Relaxed structures from a DFT study of interstitial Cu at the Ga core of the 30° Shockley partial in GaSb (F-43m)

They can include metastable forms and reference structures, such as a clean host or a free molecule. Learned potentials proposed many of the starting structures, and made any amorphous part.

The defect in the dipole's cell (CuGa288Sb288, charge +1), relaxed in r2SCAN:
577
Lattice="23.1983 -21.2788 1.0439 21.9976 21.2788 -0.9209 0 0 17.3492" pbc="T T T"
Sb 13.516 10.168 -0.384
Ga 31.071 11.065 -0.3
Sb 18.605 6.632 -0.195
Sb 26.132 6.616 -0.158
Ga 21.115 7.507 -0.16
Ga 28.622 7.508 -0.215
Sb 21.085 10.162 -0.176
Sb 28.589 10.157 -0.221
Ga 16.041 11.043 -0.249
Ga 23.59 11.044 -0.169
Sb 16.068 13.709 -0.223
Ga 26.089 14.587 -0.162
Sb 23.719 3.079 -0.072
Ga 18.674 3.978 -0.122
Ga 26.215 3.962 -0.098
Sb 23.59 13.7 -0.134
Ga 18.59 14.589 -0.145
Sb 18.654 17.25 -0.058
Sb 26.117 17.242 -0.086
Ga 21.177 18.151 -0.029
Sb 21.352 -0.45 0.08
Ga 16.461 0.445 0.062
Ga 23.846 0.425 0.064
Sb 14.017 -0.485 0.152
Ga 14.036 -3.147 0.306
Ga 29.06 -3.017 0.276
Sb 31.69 -7.511 0.439
Ga 11.607 -6.826 0.504
Ga 34.21 -6.585 0.543
Sb 11.626 -4.214 0.511
Sb 34.225 -3.894 0.47
Sb 9.077 -7.582 0.648
Ga 6.604 -3.13 0.774
Ga 36.786 -3.107 0.895
Sb 6.645 -0.454 0.933
Ga 4.209 0.479 1.044
Sb 44.579 -0.46 1.183
Ga 42.1 0.447 1.245
Sb 37.127 -0.458 1.307
Sb 4.565 3.119 1.304
Ga 7.122 3.984 1.375
Ga 34.821 0.738 1.518
Sb 7.178 6.644 1.48
Ga 37.369 4.11 1.601
Sb 37.373 6.736 1.65
Ga 9.716 7.49 1.695
Sb 12.36 3.039 1.833
Ga 32.345 7.582 1.836
Ga 12.254 11.079 1.757
Sb 34.877 3.336 1.859
Sb 14.812 6.627 1.865
Sb 29.889 6.616 1.934
Sb 17.31 10.169 1.934
Sb 32.339 10.217 1.85
Sb 10.363 -0.676 2.004
Ga 14.867 3.968 1.951
Ga 29.968 3.953 1.95
Sb 22.374 6.62 2.016
Ga 17.329 7.509 1.957
Ga 24.874 7.501 2.006
Sb 24.84 10.155 1.995
Ga 19.826 11.046 1.989
Ga 27.336 11.037 1.955
Sb 19.839 13.705 2.025
Sb 27.329 13.688 1.986
Ga 22.349 14.592 2.045
Sb 32.539 -0.439 2.079
Ga 27.681 0.404 2.118
Sb 19.946 3.087 2.069
Sb 27.481 3.067 2.066
Ga 22.448 3.966 2.078
Sb 22.4 17.249 2.131
Ga 24.906 18.149 2.111
Sb 25.169 -0.453 2.218
Ga 20.099 0.439 2.244
Ga 22.771 -17.264 2.347
Sb 17.612 -0.453 2.29
Ga 12.733 0.433 2.264
Sb 20.264 -18.167 2.379
Sb 22.833 -14.609 2.429
Ga 25.346 -13.723 2.441
Ga 22.837 -6.636 2.442
Sb 22.778 -3.984 2.374
Ga 17.756 -3.105 2.397
Ga 25.281 -3.104 2.374
Ga 17.871 -13.684 2.49
Sb 25.371 -11.065 2.473
Sb 17.863 -11.041 2.52
Ga 20.362 -10.166 2.474
Ga 27.887 -10.183 2.521
Sb 20.336 -7.516 2.457
Sb 27.885 -7.522 2.494
Ga 15.316 -6.659 2.538
Sb 15.274 -4.007 2.484
Sb 30.375 -3.963 2.466
Ga 30.399 -6.625 2.577
Ga 10.334 -3.264 2.616
Ga 32.888 -3.016 2.574
Sb 32.939 -11.108 2.689
Ga 12.849 -10.213 2.665
Sb 12.835 -7.574 2.697
Sb 35.472 -7.519 2.748
Ga 7.821 -6.711 2.83
Sb 7.838 -4.07 2.888
Ga 38.004 -6.675 2.98
Ga 8.106 0.45 2.993
Sb 38.059 -4.008 3.066
Ga 40.603 -3.132 3.163
Sb 3.046 -0.462 3.216
Ga 0.575 0.455 3.279
Sb 40.842 -0.468 3.403
Ga 38.393 0.487 3.467
Sb 8.431 3.064 3.53
Sb 38.545 3.144 3.735
Ga 36.116 7.566 3.847
Ga 10.999 3.876 3.925
Sb 10.994 6.566 3.896
Ga 33.577 4.133 4.021
Sb 33.603 6.755 4
Ga 13.515 7.488 4.008
Sb 13.516 10.167 3.954
Ga 31.082 11.071 4.033
Sb 18.599 6.624 4.142
Ga 28.631 7.509 4.104
Sb 28.596 10.163 4.109
Ga 16.038 11.048 4.09
Sb 16.059 13.717 4.119
Sb 16.153 3.083 4.162
Sb 31.172 3.099 4.167
Ga 18.667 3.968 4.216
Ga 26.212 3.966 4.216
Sb 26.139 6.62 4.171
Ga 21.11 7.503 4.176
Sb 21.086 10.16 4.159
Ga 23.592 11.045 4.166
Sb 23.602 13.703 4.2
Ga 18.582 14.589 4.195
Ga 26.105 14.593 4.172
Sb 26.154 17.252 4.247
Ga 31.368 0.444 4.269
Sb 23.72 3.082 4.255
Sb 18.638 17.25 4.287
Ga 21.159 18.147 4.312
Sb 21.399 -0.453 4.395
Sb 28.877 -0.45 4.38
Ga 16.294 0.44 4.428
Ga 23.888 0.43 4.362
Sb 23.999 -18.163 4.509
Ga 26.522 -17.263 4.525
Ga 21.512 -3.104 4.53
Sb 13.792 -0.479 4.545
Ga 19.049 -17.255 4.572
Sb 19.089 -14.6 4.645
Sb 26.593 -14.607 4.614
Ga 21.592 -13.716 4.608
Sb 21.605 -11.06 4.64
Ga 24.112 -10.178 4.639
Sb 24.096 -7.522 4.62
Ga 19.079 -6.644 4.628
Ga 26.608 -6.644 4.647
Sb 19.02 -3.993 4.563
Sb 26.559 -3.988 4.568
Ga 14.01 -3.127 4.647
Ga 29.072 -3.099 4.6
Ga 29.118 -13.731 4.681
Sb 29.153 -11.067 4.704
Ga 16.607 -10.179 4.702
Sb 16.584 -7.531 4.692
Sb 14.118 -11.081 4.799
Ga 31.679 -10.191 4.829
Sb 31.689 -7.514 4.773
Sb 34.23 -3.923 4.791
Ga 11.545 -6.648 4.851
Ga 34.213 -6.607 4.887
Sb 11.522 -3.98 4.863
Sb 9.068 -7.564 4.984
Ga 6.666 -3.145 5.105
Ga 36.776 -3.132 5.236
Sb 6.911 -0.479 5.21
Ga 4.411 0.45 5.335
Sb 44.503 -0.463 5.543
Sb 37.096 -0.468 5.599
Ga 42.029 0.453 5.617
Sb 4.592 3.107 5.631
Ga 7.136 3.976 5.694
Sb 7.189 6.639 5.805
Ga 37.374 4.089 5.944
Sb 37.363 6.72 6.001
Ga 9.722 7.489 6.025
Ga 34.834 0.711 6.064
Ga 12.256 11.075 6.098
Sb 12.323 3.02 6.189
Sb 34.865 3.301 6.171
Sb 14.801 6.608 6.206
Ga 32.341 7.583 6.186
Sb 32.336 10.217 6.188
Ga 14.85 3.942 6.295
Ga 29.912 3.995 6.321
Sb 22.376 6.62 6.349
Sb 29.871 6.646 6.279
Ga 17.321 7.498 6.294
Ga 24.876 7.499 6.338
Sb 17.308 10.16 6.267
Sb 24.839 10.152 6.33
Ga 19.825 11.04 6.323
Ga 27.335 11.031 6.288
Sb 27.323 13.68 6.328
Sb 19.95 3.086 6.401
Sb 27.443 3.083 6.408
Ga 22.45 3.966 6.41
Sb 19.843 13.699 6.355
Ga 22.354 14.589 6.376
Ga 24.916 18.154 6.433
Sb 32.578 -0.473 6.526
Ga 20.125 0.437 6.535
Ga 27.587 0.429 6.522
Sb 22.409 17.248 6.456
Sb 17.645 -0.458 6.559
Sb 25.105 -0.461 6.565
Sb 20.254 -18.164 6.727
Ga 22.764 -17.263 6.691
Sb 22.77 -3.99 6.714
Ga 17.758 -3.11 6.72
Ga 25.272 -3.112 6.713
Sb 22.828 -14.608 6.77
Ga 17.864 -13.695 6.831
Ga 25.34 -13.719 6.782
Sb 25.368 -11.063 6.812
Ga 20.357 -10.172 6.815
Sb 20.329 -7.521 6.801
Sb 27.88 -7.527 6.834
Ga 22.831 -6.643 6.783
Sb 15.276 -4.013 6.803
Sb 30.358 -3.984 6.82
Ga 12.57 0.416 6.765
Sb 17.856 -11.05 6.864
Ga 27.886 -10.187 6.863
Ga 15.32 -6.664 6.862
Ga 30.399 -6.649 6.918
Ga 32.89 -3.118 6.906
Sb 32.94 -11.11 7.025
Ga 12.846 -10.219 6.966
Sb 12.837 -7.581 6.961
Sb 35.472 -7.525 7.093
Ga 10.306 -3.261 7.142
Ga 7.815 -6.723 7.178
Ga 37.997 -6.663 7.326
Sb 7.816 -4.085 7.263
Sb 38.04 -3.992 7.428
Ga 40.585 -3.126 7.506
Sb 3.098 -0.454 7.476
Ga 7.939 0.476 7.496
Ga 0.621 0.455 7.555
Sb 10.29 -0.67 7.752
Sb 40.74 -0.456 7.762
Ga 38.254 0.49 7.892
Sb 8.394 3.086 7.886
Sb 38.517 3.142 8.099
Sb 10.985 6.573 8.238
Ga 36.104 7.58 8.194
Ga 10.979 3.888 8.274
Sb 33.604 6.72 8.332
Ga 13.512 7.484 8.345
Sb 13.52 10.16 8.289
Ga 33.581 4.083 8.383
Ga 16.042 11.043 8.423
Ga 31.071 11.062 8.37
Sb 16.069 13.711 8.448
Sb 16.174 3.08 8.499
Sb 31.144 3.125 8.501
Sb 18.607 6.629 8.477
Sb 26.124 6.62 8.513
Ga 21.117 7.505 8.512
Ga 28.612 7.513 8.455
Sb 21.086 10.16 8.496
Sb 28.585 10.161 8.45
Ga 23.591 11.041 8.504
Sb 23.591 13.698 8.538
Ga 18.592 14.587 8.524
Ga 26.09 14.584 8.509
Ga 31.282 0.483 8.629
Sb 23.701 3.079 8.598
Ga 18.677 3.976 8.551
Ga 26.19 3.967 8.573
Sb 18.656 17.247 8.609
Sb 26.119 17.24 8.586
Ga 21.177 18.151 8.64
Sb 21.341 -0.455 8.743
Sb 28.831 -0.465 8.713
Ga 16.464 0.444 8.735
Ga 23.83 0.427 8.716
Sb 24.008 -18.164 8.839
Sb 14.02 -0.486 8.826
Ga 19.029 -17.263 8.917
Ga 26.531 -17.266 8.851
Sb 26.598 -14.611 8.943
Ga 21.583 -13.722 8.948
Sb 19.005 -3.99 8.903
Sb 26.543 -3.997 8.908
Ga 21.499 -3.105 8.869
Sb 19.079 -14.608 8.988
Ga 29.126 -13.743 9.013
Sb 21.601 -11.067 8.979
Sb 29.154 -11.077 9.041
Ga 16.594 -10.18 9.042
Ga 24.108 -10.184 8.979
Sb 16.567 -7.53 9.033
Sb 24.092 -7.529 8.959
Ga 26.603 -6.653 8.987
Ga 19.063 -6.643 8.968
Ga 14.037 -3.148 8.981
Ga 29.052 -3.114 8.951
Sb 14.093 -11.054 9.139
Sb 31.686 -7.523 9.118
Ga 31.679 -10.2 9.168
Ga 11.607 -6.828 9.18
Ga 34.207 -6.606 9.226
Sb 11.626 -4.216 9.186
Sb 34.228 -3.918 9.15
Sb 9.076 -7.584 9.319
Ga 6.605 -3.129 9.446
Ga 36.771 -3.058 9.597
Sb 6.649 -0.453 9.603
Ga 4.215 0.479 9.712
Sb 44.572 -0.459 9.839
Ga 42.092 0.447 9.902
Sb 36.93 -0.403 10.042
Sb 4.567 3.118 9.978
Ga 7.123 3.982 10.05
Sb 7.179 6.642 10.155
Ga 37.315 4.068 10.307
Sb 37.352 6.702 10.338
Ga 9.716 7.487 10.37
Ga 12.259 11.066 10.431
Sb 12.362 3.039 10.507
Sb 34.824 3.247 10.532
Sb 14.814 6.625 10.54
Ga 32.34 7.579 10.511
Sb 32.334 10.215 10.52
Ga 14.87 3.967 10.626
Sb 29.868 6.65 10.619
Ga 17.331 7.507 10.63
Sb 17.313 10.167 10.605
Ga 27.335 11.038 10.631
Sb 10.365 -0.675 10.679
Sb 19.946 3.086 10.746
Ga 29.905 4.001 10.684
Sb 22.373 6.619 10.692
Ga 24.873 7.5 10.686
Sb 24.839 10.154 10.67
Ga 19.828 11.044 10.662
Sb 19.841 13.703 10.695
Sb 27.327 13.688 10.66
Ga 22.351 14.59 10.717
Sb 32.497 -0.461 10.788
Sb 27.438 3.083 10.751
Ga 22.448 3.965 10.762
Sb 22.402 17.248 10.8
Ga 24.908 18.148 10.781
Sb 25.093 -0.464 10.895
Ga 12.736 0.433 10.939
Ga 20.102 0.437 10.918
Ga 27.568 0.429 10.868
Ga 22.764 -17.268 11.023
Sb 22.765 -3.993 11.049
Sb 17.613 -0.454 10.964
Sb 20.256 -18.17 11.06
Sb 22.83 -14.614 11.105
Ga 25.343 -13.729 11.117
Sb 25.365 -11.072 11.15
Ga 20.351 -10.177 11.149
Sb 20.327 -7.526 11.133
Ga 22.828 -6.646 11.119
Ga 17.756 -3.106 11.072
Ga 25.267 -3.115 11.059
Ga 17.849 -13.703 11.171
Sb 17.851 -11.056 11.197
Ga 27.881 -10.196 11.198
Sb 27.871 -7.537 11.174
Ga 15.314 -6.662 11.214
Sb 15.274 -4.009 11.159
Sb 30.335 -3.997 11.164
Ga 32.841 -3.086 11.229
Ga 34.786 0.71 11.228
Ga 12.845 -10.217 11.345
Ga 30.388 -6.658 11.259
Ga 10.334 -3.263 11.29
Sb 32.94 -11.113 11.365
Sb 12.833 -7.577 11.373
Sb 35.483 -7.537 11.418
Ga 7.819 -6.708 11.5
Sb 7.837 -4.067 11.56
Ga 38.009 -6.671 11.65
Sb 38.067 -4.005 11.736
Ga 8.105 0.449 11.668
Ga 40.614 -3.136 11.831
Sb 3.051 -0.463 11.88
Ga 0.581 0.454 11.936
Sb 40.874 -0.478 12.057
Ga 38.408 0.391 12.152
Sb 8.432 3.063 12.205
Sb 38.524 3.077 12.414
Ga 36.103 7.558 12.528
Ga 11 3.875 12.6
Sb 10.995 6.565 12.571
Sb 13.519 10.164 12.631
Ga 33.58 4.153 12.693
Sb 33.585 6.768 12.68
Ga 13.516 7.486 12.683
Ga 31.077 11.081 12.701
Sb 16.155 3.084 12.839
Sb 31.16 3.123 12.84
Sb 18.6 6.624 12.818
Ga 28.622 7.52 12.802
Sb 21.086 10.161 12.835
Sb 28.592 10.171 12.79
Ga 16.041 11.044 12.761
Ga 23.592 11.046 12.843
Sb 16.065 13.711 12.787
Ga 26.104 14.594 12.847
Ga 31.187 0.464 12.876
Sb 23.718 3.082 12.943
Ga 18.67 3.968 12.894
Ga 26.211 3.967 12.934
Sb 26.135 6.621 12.854
Ga 21.111 7.504 12.854
Sb 23.6 13.704 12.876
Ga 18.587 14.583 12.867
Sb 26.152 17.253 12.922
Sb 18.647 17.241 12.955
Ga 21.164 18.145 12.983
Sb 21.387 -0.455 13.079
Sb 28.757 -0.462 13.084
Ga 16.299 0.441 13.104
Ga 23.869 0.431 13.068
Sb 24 -18.164 13.18
Ga 19.011 -17.27 13.248
Ga 26.522 -17.264 13.198
Sb 19.018 -3.996 13.239
Ga 21.509 -3.107 13.21
Sb 13.795 -0.478 13.22
Sb 19.079 -14.615 13.32
Sb 26.594 -14.609 13.288
Ga 21.582 -13.725 13.283
Sb 21.597 -11.069 13.315
Ga 24.105 -10.186 13.315
Sb 24.086 -7.531 13.297
Ga 26.596 -6.654 13.327
Ga 19.075 -6.647 13.304
Sb 26.538 -3.999 13.253
Ga 14.011 -3.125 13.321
Ga 29.046 -3.106 13.296
Ga 29.119 -13.732 13.356
Sb 29.154 -11.069 13.38
Ga 16.603 -10.183 13.379
Sb 16.582 -7.535 13.368
Sb 34.254 -3.924 13.443
Sb 14.116 -11.088 13.476
Ga 31.68 -10.192 13.505
Sb 31.694 -7.516 13.452
Ga 11.544 -6.645 13.524
Ga 34.223 -6.606 13.542
Sb 11.522 -3.977 13.537
Sb 9.065 -7.557 13.654
Ga 34.812 0.597 13.745
Ga 6.664 -3.146 13.779
Ga 36.816 -3.094 13.906
Sb 6.906 -0.479 13.885
Ga 4.405 0.45 14.009
Sb 44.532 -0.466 14.204
Sb 37.153 -0.463 14.326
Ga 42.07 0.45 14.263
Sb 4.592 3.107 14.305
Ga 7.136 3.975 14.369
Sb 7.189 6.639 14.48
Ga 37.324 4.018 14.616
Sb 37.343 6.668 14.67
Ga 9.723 7.49 14.7
Sb 34.818 3.164 14.815
Ga 32.324 7.617 14.849
Ga 12.255 11.082 14.77
Sb 32.58 -0.538 14.94
Sb 12.322 3.02 14.865
Sb 14.8 6.609 14.883
Sb 17.308 10.161 14.942
Sb 32.33 10.243 14.858
Ga 14.849 3.943 14.971
Ga 29.96 3.98 15.047
Sb 22.377 6.62 15.029
Sb 29.875 6.636 14.961
Ga 17.321 7.499 14.97
Ga 24.876 7.501 15.022
Sb 24.838 10.154 15.008
Ga 19.825 11.041 15.001
Ga 27.334 11.034 14.971
Sb 19.842 13.7 15.033
Sb 27.322 13.683 15.006
Sb 19.952 3.088 15.082
Sb 27.475 3.069 15.099
Ga 22.452 3.966 15.098
Ga 22.352 14.591 15.052
Sb 22.407 17.249 15.133
Ga 24.914 18.155 15.11
Sb 17.646 -0.457 15.239
Ga 20.126 0.439 15.223
Sb 25.104 -0.459 15.26
Ga 27.593 0.409 15.306
Sb 20.253 -18.166 15.391
Ga 22.76 -17.263 15.36
Sb 22.829 -14.609 15.442
Sb 22.767 -3.994 15.392
Ga 17.759 -3.108 15.397
Ga 25.267 -3.109 15.405
Ga 12.569 0.417 15.439
Ga 17.84 -13.721 15.502
Ga 25.34 -13.718 15.455
Sb 17.847 -11.067 15.537
Sb 25.368 -11.063 15.487
Ga 20.348 -10.183 15.489
Ga 27.885 -10.186 15.536
Sb 20.324 -7.529 15.476
Sb 27.88 -7.527 15.51
Ga 15.322 -6.66 15.537
Ga 22.826 -6.647 15.461
Sb 15.277 -4.009 15.478
Sb 30.349 -3.976 15.507
Ga 32.888 -3.135 15.543
Ga 12.847 -10.211 15.638
Sb 12.838 -7.574 15.634
Ga 30.397 -6.638 15.589
Sb 32.942 -11.109 15.7
Sb 35.474 -7.517 15.762
Ga 10.305 -3.26 15.816
Ga 7.814 -6.723 15.854
Sb 7.814 -4.084 15.938
Ga 38.006 -6.676 15.995
Sb 38.063 -4.012 16.083
Ga 40.603 -3.132 16.175
Sb 3.095 -0.453 16.155
Ga 0.618 0.455 16.236
Ga 7.934 0.475 16.172
Sb 10.287 -0.669 16.427
Sb 40.835 -0.469 16.417
Ga 38.378 0.462 16.521
Ga 33.866 1.058 16.617
Sb 8.392 3.086 16.561
Sb 38.534 3.121 16.758
Ga 10.977 3.888 16.949
Sb 10.984 6.574 16.912
Ga 36.128 7.608 16.85
Sb 33.621 6.801 16.983
Ga 13.509 7.49 17.021
Ga 33.575 4.191 17.061
Cu 31.48 0.468 17.178
Sb 31.235 3.012 17.158
Sb 16.172 3.081 17.174
Sb 29.075 -0.378 17.361
Sb 24.007 -18.163 17.51
Ga 26.531 -17.265 17.524
Ga 21.503 -3.1 17.547
Ga 19.033 -17.26 17.582
Sb 26.599 -14.609 17.616
Ga 21.587 -13.719 17.619
Sb 24.101 -7.522 17.633
Ga 19.069 -6.635 17.642
Sb 19.009 -3.984 17.578
Sb 26.571 -3.978 17.583
Sb 19.084 -14.606 17.656
Ga 29.127 -13.739 17.687
Sb 21.605 -11.064 17.652
Sb 29.157 -11.072 17.715
Ga 16.605 -10.165 17.712
Ga 24.112 -10.177 17.652
Sb 16.574 -7.519 17.706
Ga 26.61 -6.633 17.661
Sb 14.107 -11.032 17.807
Ga 31.681 -10.19 17.84
